Simulation summary

DD-r2SCAN run on 4H-carborundum in #186, aluminum atom occupying a silicon lattice site paired with a vacant silicon site, on the hexagonal site of Si and the quasi-cubic site of Si, net spin 1 μB at charge 0 and 2 μB at charge -1, in a metastable form at charge 0 (remark: the same atoms are lower as another defect; may be a broken-symmetry spin state; the spin is unsure; the pair isn't bound at some charges; such barriers missed their lab check, and real ones can be far lower) finished: classical capture barrier from the configuration-coordinate curves (hole capture at charge -1) = 0.26 eV, Marcus capture barrier (hole capture at charge -1) = 0.10 eV
r2SCAN+rVV10 run on bare β-Si3N4(10-10), Si atom (bonded to 3 C and Cl) of intact adsorbed SiMe3Cl, coverage 0.76 per nm² (remark: at best metastable, as a reacted form is lower) finished: shortest bond length Si-C = 1.83 Å, longest bond length Si-C = 1.86 Å, bond length Si-Cl = 2.26 Å, height above the adsorbate-free surface's top heavy atom = 3.5 Å
r2SCAN on r2SCAN+rVV10 geometries run on am-Ta2O5 with a surface OH concentration of 4.7 per nm², Al atom (in C3H7AlO; bonded to O, and to 3 O of the surface) of the adsorbed product of the step O-H* + O-AlMe(OiPr)* → (O)2Al(OiPr)* + CH4 (earlier: AlMe2(OiPr) monomer binds at O-H and loses Me as CH4), coverage 0.79 per nm² (remark: one small patch, and a learned potential made the glass; the surface is metastable, as it has a lower form; the product may have lower forms) finished: Bader charge of Al (ground state) = 2.48 e, Bader charge of Al (with the core hole, counting its charge) = 2.96 e, adsorbate's gain of Bader electrons with the core hole (which overstates the charge transfer) = 0.36
DFT-r2SCAN run on amorphous In-Zn oxide (In:Zn = 1:5), In atom (with a share of the trapped electrons; neighbours O at 2.11, 2.15 and 2.17 Å; nearest metal Zn at 2.52 Å; 1.65 Å from the defect) at an O vacancy with one H 3.5 Å away (charge -1; as H on metal; the missing O was bonded to 1 In and 3 Zn; the metals nearest to the vacant site are In at 1.6 Å, Zn at 1.9 Å, Zn at 2.6 Å, Zn at 2.6 Å and Zn at 3.0 Å) (remark: a learned potential made the glass; metals trap two of the electrons, and in HSE06 such forms are almost never as stable as charge +1; includes a lasting rearrangement of the glass) finished: gain of s electrons in the atom's sphere (relative to the same atom without the defect) = 0.22
r2SCAN on HSE06 geometries run on beta-gallia in #12, hafnium atom occupying a gallium lattice site paired with a vacant gallium site, charge -1, spin 1/2, on the Ga site with 4 O at a mean 1.84 Å and the Ga site with 4 O at a mean 1.84 Å, about Cs symmetry, nucleus: Hf with 6 O at 2.04 to 2.08 Å, part of the defect, 3.74 Å from the atom with the most spin (remark: this charge is never the stable one; the isotropic part lacks core polarization) finished: isotropic ¹⁷⁷Hf hyperfine coupling a = -0.49 MHz, axial ¹⁷⁷Hf hyperfine coupling b (A∥ = a + 2b) = 0.07 MHz
DFT-r2SCAN run on non-crystalline In-Ga oxide of metal composition In:Ga = 3:1, In atom (bonded to 5 O; 3.96 Å from the defect) at an O vacancy (charge +2; the missing O was bonded to 3 In and 1 Ga; nearest metals In at 1.9 Å, In at 2.2 Å, Ga at 2.4 Å, In at 2.6 Å and In at 3.3 Å) (remark: such values missed their lab check, which had only other elements; a learned potential made the glass) finished: quadrupole coupling C_Q of ¹¹⁵In = 193 MHz, field-gradient asymmetry η = 0.57
r2SCAN ΔSCF on r2SCAN+rVV10 geometries run on bare zinc-blende ZnS(110), surface Zn atom (bonded to 3 S, and to Cl of the adsorbate; 0.3 Å below the adsorbate-free surface's top heavy atom) beside intact adsorbed SiMe3Cl, coverage 0.82 per nm² (remark: its lab check passed, but had no case like this; its calibration, in a metal, may not carry over) finished: core-level Zn 2p3/2 binding energy (from the vacuum level of the adsorbate-free surface, calibrated to one measured line) = 1027.39 eV
DFT-HSE06 run on indium monophosphide (InP), interstitial indium, net spin 1 μB at charge +2 and 0 μB at charge +1 finished: transition level above valence band (+2/+1) = 0.84 eV, transition level below conduction band (+2/+1) = 0.51 eV
r2SCAN ΔSCF on r2SCAN+rVV10 geometries run on uncovered (0001) face of ruthenium, C atom (bonded to 3 H and C) of intact adsorbed BuPO3H2, coverage 0.63 per nm² (remark: not checked against measurements) finished: core-level C 1s binding-energy shift (relative to C bonded to 3 H and C in gaseous BuPO3H2, after adding the adsorbate-free surface's work function) = -1.29 eV, initial-state part of the C 1s shift (relative to C bonded to 3 H and C in gaseous BuPO3H2, after adding the adsorbate-free surface's work function) = 0.86 eV, final-state (screening) part of the C 1s shift (relative to C bonded to 3 H and C in gaseous BuPO3H2, after adding the adsorbate-free surface's work function) = -2.15 eV
PBEsol ΔSCF on r2SCAN+rVV10 geometries run on hydroxylated anatase TiO2(001), with 4.7 terminal OH per nm², Ti atom (in C7H11NTi; bonded to N and 5 C, and to 2 O of the surface) of the adsorbed product of the step O-H* + O-Ti(C5H5)(NMe2)2* → (O)2Ti(C5H5)(NMe2)* + HNMe2 (earlier: TiCp(NMe2)3 binds at O-H and loses NMe2 as HNMe2), coverage 0.78 per nm² (remark: not checked against measurements; the real surface's full reconstruction is left out; the product may have lower forms; less sure for a transition metal in a compound) finished: core-level Ti 2p3/2 binding-energy shift (relative to Ti bonded to 3 N and 5 C in gaseous TiCp(NMe2)3) = 1.17 eV
DFT-PBEsol run on copper as an impurity at the Σ = 11 (113) symmetrical tilt boundary about [1-10] in b.c.c. molybdenum, 1.01 solute atoms per nm² (remark: the same calculation in r2SCAN missed its lab check) finished: segregation energy from its most stable site in bulk Mo (negative if bound) (most stable site) = -0.95 eV
r2SCAN on HSE06 geometries run on m-zirconium oxide, ruthenium atom occupying a zirconium lattice site, charge -3, spin 1/2, about C1 symmetry, nucleus: Zr with 7 O at 2.01 to 2.30 Å and 1 Ru at 2.79 Å, 2.79 Å from the atom with the most spin (remark: hardly checked against measurements for such a metal; this charge is never the stable one; the isotropic part is numerically unsure by about 3 MHz; the isotropic part lacks core polarization; in a test radical the isotropic part was over 25% off the all-electron value) finished: isotropic ⁹¹Zr hyperfine coupling a = 2.00 MHz
transition-state theory on RPBE-D3(0) on r2SCAN+rVV10 geometries run on one Ne atom on free-standing monolayer 1H-MoS2 with a vacancy of one Mo and three of its S neighbours (cut from the upper face) (remark: not checked against measurements; the defect has reconstructed, with an atom moved to another site; rough, by a factor of ten or more; no tunnelling) finished: log10 of the rate of crossing the barrier through the sheet in s⁻¹ (per opening, from the gas at 1 bar, 25 °C) = -43.3, log10 of the rate of crossing the barrier through the sheet in s⁻¹ (per opening, from the gas at 1 bar, 400 °C) = -15.6
PBEsol ΔSCF on r2SCAN+rVV10 geometries run on uncovered (111) face of aluminum, surface Al atom (bonded to 6 Al, and to F of the adsorbate; 0.4 Å above the adsorbate-free surface's top heavy atom) beside intact adsorbed WF6, coverage 0.91 per nm² (remark: its lab check passed, but had no case like this; partly dissociated, with a bond stretched by over 18%; at best metastable, as a reacted form is lower) finished: core-level Al 2p3/2 binding energy (from the Fermi level, calibrated to one measured line) = 73.22 eV, core-level Al 2p3/2 binding-energy shift (relative to the substrate's own line) = 0.57 eV
B2GP-PLYP-D3(BJ)//ωB97X-D3(BJ) run on gas-phase dissociative electron attachment e⁻ + MnCp(CO)(NCMe) → MnCp(NCMe)⁻ + CO, NCMe: acetonitrile (remark: not checked against measurements; a ground state's spin is unsure; spin-contaminated; an electronic state is unsure) finished: thermochemical threshold energy at 0 K = 0.52 eV
HSE06 ΔSCF on r2SCAN+rVV10 geometries run on F-terminated amorphous HfO2 (6.7 F nm⁻²), surface Hf atom (bonded to 7 O, and to Cl of the adsorbate; 3.8 Å below the adsorbate-free surface's top heavy atom) beside intact adsorbed BCl3, coverage 0.84 per nm² (remark: its lab check passed, but had no case like this; one small patch, and a learned potential made the glass; the surface is metastable, as it has a lower form; its calibration, in a metal, may not carry over; less sure for a transition metal in a compound) finished: core-level Hf 4f7/2 binding energy (from the vacuum level of the adsorbate-free surface, calibrated to one measured line) = 22.60 eV
ωB97X-D3(BJ) run on Ir(PF3)4 + CH4 abstraction channel of the gas-phase IrH(PF3)4 + CH3 reaction finished: activation entropy at 298 K and 1 bar (from separated reactants, doublet path) = -135.0 J/(mol K), zero-point contribution to the activation enthalpy (from separated reactants, doublet path) = 3.4 kJ/mol
r2SCAN+rVV10 run on zinc-blende-type ZnS alloyed with Mg at a cation fraction of 16.7%, stress-free, one quasi-random Zn40Mg8S48 cell finished: effective coordination number of Zn = 4.0, mean bond length of Zn = 2.331 Å, effective coordination number of Mg = 4.0, mean bond length of Mg = 2.418 Å, effective coordination number of S = 4.0, mean bond length of S = 2.343 Å
rev-vdW-DF2 run on C2H5 adsorbed on C-precovered (10.7 nm⁻²) Al-terminated Al3Ti(110), 1.4 nm² cell (remark: the surface itself rearranges; the layer rearranges into a lower form than its reference; the layer has a lower arrangement that the search missed; may include a further rebuilding of the surface) finished: work function change on adsorption = 0.12 eV, highest harmonic wavenumber of the adsorbate = 2979 cm-1
HSE06 on r2SCAN geometries run on non-crystalline Ga-Zn oxide of metal composition Ga:Zn = 2:1, Ga atom (with a share of the trapped electrons; neighbours O at 1.91, 1.94, 1.96 and 2.05 Å; nearest metal Zn at 2.59 Å; 1.55 Å from the defect) at an O vacancy (charge 0; the missing O was bonded to 2 Ga and 1 Zn; nearest metals Zn at 1.5 Å, Ga at 1.6 Å, Ga at 1.8 Å, Ga at 3.1 Å and Ga at 3.3 Å) (remark: such values missed their lab check; a learned potential made the glass; the sign means little, as η is near 1) finished: quadrupole coupling C_Q of ⁷¹Ga = -11.4 MHz, field-gradient asymmetry η = 0.91
rev-vdW-DF2 run on (CH3)3CNH2 adsorbed on Ir(111) precovered with 2.5 Me-amd per nm², 1.61 nm² cell, Me-amd: N,N'-dimethylacetamidinate (remark: this method missed its lab check on clean surfaces) finished: adsorption energy (negative if bound) = -1.00 eV
r2SCAN ΔSCF on r2SCAN+rVV10 geometries run on bare Ge(100), with buckled dimers (p(2×2)), C atom (bonded to 3 H and C; 2.1 Å above the adsorbate-free surface's top heavy atom; one of 2 alike) of intact adsorbed AlEt3, coverage 0.78 per nm² (remark: not checked against measurements; at best metastable, as a reacted form is lower) finished: core-level C 1s binding-energy shift (relative to C bonded to 3 H and C in gaseous AlEt3) = -1.41 eV, initial-state part of the C 1s shift (relative to C bonded to 3 H and C in gaseous AlEt3) = 0.66 eV, final-state (screening) part of the C 1s shift (relative to C bonded to 3 H and C in gaseous AlEt3) = -2.07 eV
DFT-r2SCAN run on amorphous InGaZnO4, O atom (bonded to 1 In, 1 Ga and 1 Zn; to 2 In, 1 Ga and 1 Zn without the defect; 3.15 Å from the defect) at an O vacancy holding one H (charge -1; as H on metal; the missing O was bonded to 1 In, 1 Ga and 1 Zn; nearest metals Zn at 1.7 Å, In at 1.9 Å, Ga at 2.3 Å, Ga at 2.6 Å and Ga at 3.1 Å) (remark: such values missed their lab check; a learned potential made the glass; it may ionize in a larger cell; metals trap two of the electrons, and in HSE06 such forms are almost never as stable as charge +1) finished: quadrupole coupling C_Q of ¹⁷O = -2.75 MHz, field-gradient asymmetry η = 0.71
r2SCAN molecular dynamics run on Si(100)-(2×1), with one Cl on each dimer atom, recoil ejection of SiCl from the surface, kick 50° from the outward normal at a random open azimuth to the group SiCl as a whole, which has 3 Si-Si bonds to the surface and whose Si lies 1.94 Å below the highest atom, 1.18 nm² cell at 0 K, one trajectory after a recoil of 8.587 eV, the departing fragment being the kicked atoms with any ligands that hung on them, less any that have broken away (remark: may be off, as the trajectory didn't conserve energy well) finished: rise of the departing fragment (at 589.18 fs) = 3.51 Å
r2SCAN+rVV10 run on bilayer of MoSSe (Se-Mo-S from the bottom) over MoSSe (S-Mo-Se from the bottom) along the sliding path from AbA BcB to AbA CaC, under a vertical pressure of 8 GPa, sites lettered from the bottom, anions in capitals (remark: not checked against measurements) finished: peak interlayer shear stress = 1665 MPa, 2D elastic constant C11 of one layer = 132.2 N/m, 2D elastic constant C12 of one layer = 31.5 N/m
DFT-r2SCAN run on amorphous Ga-Zn oxide (Ga:Zn = 5:1), Ga atom (bonded to 4 O; 3.98 Å from the defect) at interstitial H (charge -1; as a hydroxyl; nearest metals Zn at 2.3 Å, Ga at 2.3 Å, Ga at 2.4 Å, Ga at 2.7 Å and Ga at 3.0 Å) (remark: such values missed their lab check; a learned potential made the glass; metals trap two of the electrons; includes a lasting rearrangement of the glass) finished: quadrupole coupling C_Q of ⁷¹Ga = -18.8 MHz, field-gradient asymmetry η = 0.85
r2SCAN molecular dynamics run on amorphous SiO2 with Si-CH3 at a density of 4.1 nm⁻², one impact of a neutral 25 eV H atom, incident along the normal, aimed at a point 0.1 Å from the highest Si atom, on a line that passes 1.28 Å from H 1.7 Å above the top and 1.40 Å from C 0.8 Å above the top, slab at 0 K (remark: the pseudopotentials make the closest collision's repulsion too low; one trajectory, not a mean; a learned potential made the glass) finished: greatest recoil energy of any of the slab's Si atoms = 2.59 eV, greatest recoil energy of any of the slab's C atoms = 0.34 eV, greatest recoil energy of any of the slab's H atoms = 0.09 eV
DFT-r2SCAN run on amorphous In-Ga-Zn oxide (In:Ga:Zn = 2:1:2), metal with a share of the trapped electrons at interstitial H (charge -1; with two electrons trapped on metals) (remark: such values missed their lab check, which had only other elements; a learned potential made the glass; most sites may ionize in a larger cell; some sites aren't minima in HSE06; most sites include a lasting rearrangement of the glass; most sites are probably less stable than at charge +1) finished: size of the quadrupole coupling C_Q of ¹¹⁵In (mean over the 9 sites where it's bonded to 5 O) = 244 MHz
r2SCAN+rVV10 run on borophosphosilicate glass with three B and two P to 14 Si (modelled as Si28B6P4O75), reaction Si-O + H2S → Si-SH + H-O of one molecule with one Si-O bond, at one 1.6 Å bond picked for a low product, with the attacked Si bonded to 4 O, and the leaving O to 1 B and 1 Si at an angle of 140° to the bond, at the transition state (remark: the glass is a bond-switching model) finished: Bader charge of the attacked Si = 3.14 e, Bader charge of the leaving O = -1.52 e, Bader charge of the molecule's S = -0.48 e, Bader charge of the transferred H = 0.52 e
rev-vdW-DF2//r2SCAN+rVV10 run on TaN(100) slab (cubic polymorph), initially bare, with F surface coverage of 20.8 atoms per square nanometre, reaction HF(g) → F(surface) + 1/2 H2(g), 0.77 nm² cell (remark: not checked against measurements; a rebuilt layer, which a real surface needn't reach; r2SCAN+rVV10's magnetism here may be an artefact; the slab may be too thin; the starting surface has a lower form) finished: mean reaction energy (from zero up to this coverage) = -1.60 eV
DFT-PBEsol run on uncovered (111) face of rhodium, band of the C-H stretch of CH3 bonded to N (the lower in wavenumber of 2 such; 2 modes per cell) at the reacting site before the step NMe2* + H* → HNMe2 (earlier: HNMe2 dissociates at a bond to H), 1.0 nm² cell finished: mean length of the stretching bonds = 1.124 Å
ωB97M-V/SMD//B3LYP-D4 run on the second intermediate in the aqueous cleavage of the B-O bond of BF2-OSi(OH)3 (a cluster model of borosilicate glass) by HF2⁻ with NH4⁺, 3 further explicit waters, etchant at 1 mol/L, its parts already together, associative path; at this point: adduct finished: B-O Wiberg bond order (bond to the leaving group) = 0.62, intrinsic atomic orbital charge on the central B = 1.09 e, intrinsic atomic orbital charge on the leaving O = -0.76 e